Simulation summary

[r²SCAN+D4] Ac2HPO2 (Pbcm): formation energy from the elements = -2.49 eV per atom
[r²SCAN+rVV10] PdIn (Pm-3m): volume = 17.2 Å³ per atom
[r2SCAN] 1T-ZrTe2 (P-3m1, no. 164): magnetic moment = 0.00 μ_B/atom
[r2SCAN] CoB (Pnma, no. 62): shear modulus of elasticity = 165.1 GPa, elastic modulus = 424 GPa
[r2SCAN] CaAl2O4 (P21/m): calculated energy gap = 5.70 eV
[AMSET without the carriers' screening of phonons (r²SCAN's bands fitted to HSE06's, with spin-orbit coupling)] PbSnTe2 (R-3m): n-type carrier mobility at 900 K computed with AMSET = 178 cm2/V·s, peak n-type thermoelectric power factor S²σ at 900 K from AMSET = 35.2 μW/(cm K²), AMSET-predicted Seebeck coefficient α at 900 K for 10¹⁹ cm⁻³ electron doping = -102 uV/K, peak n-type ZT at 900 K with an assumed lattice thermal conductivity = 0.52, second-best-axis μn at 900 K computed with AMSET = 165 cm2/V·s, electron POP scattering rate at 900 K (undoped crystal) = 83.6 per ps
[HSE06] ordered AgIn0.5Ga0.5TeSe (P1, no. 1): calculated energy gap = 1.07 eV
[r2SCAN] RuFe4Si5 (P4/mmm, no. 123), (111) facet, spin polarization neglected: E_surf = 1.93 J m-2